Computed values

A Cl atom (in Cl3H2Hf2O3; bonded to Hf; accepting an H bond from O; one of 3 alike) of the adsorbed product of the step Hf-O-H* + HfCl4 → Hf-O-HfCl3* + HCl (earlier: HfCl4 binds at O-H and loses Cl as HCl, then H2O replaces the grafted group's Cl with OH, releasing HCl (three times)) on α-cristobalite SiO2(101) surface with 4.9 single silanol groups per nm² (coverage = 0.61/nm2) was studied in r2SCAN+rVV10 (remark: the product may have lower forms), where its Cl–Hf bond length equals 2.41 angstrom, its H···acceptor distance of the hydrogen bond accepted from O equals 2.43 angstrom and its vertical position with respect to the top non-H surface atom prior to adsorption equals 2.0 angstrom.

A Cl atom (in C10H10ClHf; bonded to Hf, and to Hf of the surface) of the adsorbed product of the step O-H* + HfCp2Cl2 → O-Hf(C5H5)2Cl* + HCl on surface-hydroxylated m-HfO2(-111) (2.3 OH_t and 2.3 OH_br per nm²) (coverage = 0.76/nm2) was studied in r2SCAN+rVV10 (remark: the product may have lower forms), where its Cl–Hf bond length equals 2.50 angstrom, its adsorbate–surface Cl–Hf bond length equals 2.77 angstrom and its vertical position with respect to the top non-H surface atom prior to adsorption equals 1.1 angstrom.